Calculations on a (100)-oriented monoclinic BaThS4 surface in P2_1 (against: TiO2) with band alignment (HSE06, as a correction to r2SCAN+rVV10) yield a HSE06 conduction band minimum of the most stable surface referenced to the rutile TiO2 CBM of 0.98 eV, a hole barrier height from rutile TiO2 (HSE06) of -2.63 eV and a HSE06 minimum band offset relative to rutile TiO2 of -2.63 eV. Calculations on a (001)-oriented orthorhombic WMoS4 surface in Pnma (against: TiO2) with band alignment (HSE06, as a correction to r2SCAN+rVV10) yield a HSE06 conduction band minimum of the most stable surface referenced to the rutile TiO2 CBM of 0.81 eV, a hole barrier height from rutile TiO2 (HSE06) of -2.71 eV and a HSE06 minimum band offset relative to rutile TiO2 of -2.71 eV.